Simulation summary

## Cr1 Mo2 N4 Nb1 (space group #164)
HSE12s results
mean atomic volume: 9.6 A^3/atom

## Cl3 Pb1 Rb1 (space group #167), on the lattice of RbPbBr3
hybrid DFT (HSE06) results
average distance from each atom to its closest neighbor: 3.105 Å
⟨d_NN⟩ (Cl site, 2-fold coordination): 2.984 Å

## Ir1 Mn7 (space group #225), +0.5% uniaxial strain along [001]
DFT (r2SCAN) results
remark: doubtful
mean atomic volume: 15.1 A^3/atom

## C12H16Cl2AuN4O2 (space group P-1), +1.6% biaxial strain in the (001) plane
HSE06+D3(BJ) results
mean atomic volume: 10.4 A^3/atom

## Ba1 Bi4 Ca1 Mg4 (space group #65)
PET-OMAD-S (machine-learned potential) results
formation energy from the elements: -0.55 eV per atom

## Ca1 Ge1 In2 O6 (space group #146), R3 order with 60% unlike pairs
r²SCAN-L results
remark: doubtful: it includes the strain energy of another functional's geometry
formation energy from the elements: -1.99 eV per atom

## Ge1 Se1 Te1 (space group #164)
DFT (LDA) results
mean density of states in a window of roughly ±0.4 eV centred on E_F: 0.541 states/eV per atom

## Cu1 O6 Ru1 Sr3 (space group #15)
DFT (r2SCAN) results
remark: doubtful: it includes the strain energy of another functional's geometry
formation energy from the elements: -2.22 eV per atom

## P1 Rh1 Ti1 (space group #62)
PET-OMat-S (machine-learned potential) results
min. optical phonon freq. at Γ (imag. as negative): 103.9 cm⁻¹

## In1 Ir1 Rh6 (space group #123)
DFT-PBEsol results
R at 589 nm: 77.13 %
589 nm refractive index: 2.401
193 nm refractive index: 0.985
imaginary refractive index (193 nm): 1.887

## Be1 Ge1 P1 Sb1 (space group #9)
PET-MAD-S 1.6 (machine-learned potential) results
bulk modulus: 68 GPa

## F6 Ge1 Mg1 (space group #163)
BEEF-vdW results
conduction-band effective mass: 0.66 m0